Calculated properties

DFT (r2SCAN) run on Y₄Rh₃Zn [P4/mmm] finished: number of electrons in occupied 4d states per Y atom = 2.1, occupied Y 4d band center relative to the Fermi level = -2.30 eV, number of electrons in occupied 4d states per Rh atom = 8.4, occupied Rh 4d band center relative to the Fermi level = -2.40 eV, number of electrons in occupied 3d states per Zn atom = 9.9, occupied Zn 3d band center relative to the Fermi level = -7.51 eV
DFT (r2SCAN) run on FeNiPd₁₄ [Amm2] finished: Fe magnetic moment = 3.57 μ_B, Ni magnetic moment = 1.19 μ_B